DFT results

compound  space group  theory  calculated E$_{g}$ [eV]
NaMg$_{2}$Mo$_{2}$O$_{8}$(OH)·H$_{2}$O  Cm, no. 8  HSE06  5.76
WBS$_{4}$  P1, no. 1  HSE06+D3  1.84
NaMgSbO$_{4}$  I$\bar{4}$2d, no. 122  HSE06  4.02
Li$_{3}$Mg$_{2}$Be$_{2}$Al$_{3}$S$_{10}$  P2$_{1}$, no. 4  GW (G0W0 from r2SCAN)  6.13